Simulation summary

## HfIr2 [Cmmm]
DFT (LDA) results
electronic density of states near the Fermi level (within about 0.2 eV): 0.581 states/eV per atom

## PdNi2Al [P4/mmm]
rMS-RPBEl results
electronic density of states near the Fermi level (within about 0.2 eV): 0.581 states/eV per atom
Fermi velocity averaged over the Fermi surface: 3.224 10⁵ m/s
degree of spin polarisation around EF: -63.59 %
maximum local spin moment: 0.436 μ_B

## V2Mn [I4/mmm], biaxially strained by -1.5% in the (110) plane, cell otherwise fixed
DFT-PBEsol results
electronic density of states near the Fermi level (within about 0.2 eV): 0.465 states/eV per atom
Fermi velocity averaged over the Fermi surface: 5.505 10⁵ m/s
energy relative to the unstrained structure: 9.251 meV atom⁻¹
average in-plane stress (σxx + σyy)/2 (tensile > 0): -8.709 GPa

## Y3Sc3AuSi2 [P-62m]
vdW-DF3-opt2 results
electronic density of states near the Fermi level (within about 0.2 eV): 1.657 states/eV per atom

## MgRuIrAl [F-43m]
TM results
electronic density of states near the Fermi level (within about 0.2 eV): 0.840 states/eV per atom
Fermi velocity averaged over the Fermi surface: 5.190 10⁵ m/s

## MgCo2P2 [I4/mmm]
WC results
electronic density of states near the Fermi level (within about 0.2 eV): 0.497 states/eV per atom

## Ta3Nb5Pt2 [Amm2], strained +3.6% in shear between [010] and [100]
HISS results
electronic density of states near the Fermi level (within about 0.2 eV): 0.767 states/eV per atom
energy relative to the unstrained structure: 3.554 meV atom⁻¹
shear stress: 1.999 GPa

## Y2NO [R-3m]
DFT-HSE06 results
electronic density of states near the Fermi level (within about 0.2 eV): 0.215 states/eV per atom
Fermi velocity averaged over the Fermi surface: 8.854 10⁵ m/s